compound  space group  system  functional  remark  initial-state ΔE_B(Cu 2p), defective minus perfect crystal, for a single atom 3.3 Å from the defect centre (lower signed value of 2 site types there) [eV]  initial-state ΔE_B(Cu 2p) w.r.t. perfect crystal (one atom at r = 3.3 Å from defect center, higher-valued of 2 site types at this r) [eV]  Cu 2p E_B(defective) − E_B(pristine) in the initial-state picture for an atom 3.7 Å from the defect centre [eV]  Cu 2p E_B(defective) − E_B(pristine) in the initial-state picture for an atom 3.9 Å from the defect centre [eV]  Cu 2p E_B(defective) − E_B(pristine) in the initial-state picture for an atom 4.1 Å from the defect centre [eV]  initial-state ΔE_B(Cu 2p) w.r.t. perfect crystal (avg. of 2 atoms at r = 4.9 Å from defect center, lower-valued of 2 site types at this r) [eV]
cuprous oxide  Pn-3m, no. 224  sodium substituting for copper paired with the hydrogen interstitial, charge +1  r²SCAN  such values missed their lab check, which had only other elements  0.31  0.51  -0.17  0.55  0.64  0.58